Ti2VGe6 [C222] by PBEsol → atomic volume 15 Å3/atom
Al5AgSe8 [F-43m] by HSE06 → density ρ 4.751 g/cm^3, avg. NN distance rNN 2.482 angstrom, a-axis lattice constant 10.69 angstrom, mean interatomic distance between aluminum and its 4 nearest neighbouring atoms 2.516 angstrom
La3C [R-3m] by PBEsol → lowest q = 0 optical phonon frequency ν_opt (minus sign if imaginary) -37.63 1/cm
CsGaSe2 [C2/c] by r²SCAN (remark: without LO-TO splitting) → maximum zone-center phonon frequency (no LO-TO splitting) 288 1/cm
In2Sc2Ni [Fmmm] by r²SCAN+rVV10 → calculated electronic band gap 0.0 eV
YAgAs [P63/mmc] by TPSS → mean density of states in a window of roughly ±0.2 eV centred on EF 0.544 states/eV per atom
Y2CrN [R-3m], +3% biaxial strain in the (0001) plane by SevenNet-l3i5 (machine-learned potential) (remark: without LO-TO splitting) → maximum zone-center phonon frequency (no LO-TO splitting) 254 1/cm
ScPtGa [P63/mmc] by r²SCAN → density ρ 10.07 g/cm^3, avg. NN distance rNN 2.674 angstrom, a-axis lattice constant 4.383 angstrom, cell length c 6.137 angstrom, average distance from the Sc site to its 14 nearest neighbors 2.975 angstrom
Cu4MnSe4 [I-42m], pressure: 8 GPa by PET-OMat-S (machine-learned potential) (remark: without LO-TO splitting) → maximum zone-center phonon frequency (no LO-TO splitting) 271 1/cm
Ge5SSe3Te [R3m] by r²SCAN → directionally averaged hole effective mass (harmonic mean) 0.393 m0
GaAl5P5As [Cm], pressure: 1 GPa by WC → calculated direct band gap 1.707 eV
thallous selenide [P-3m1], fixed In2Se cell by HSE03 → calculated electronic band gap 0.0 eV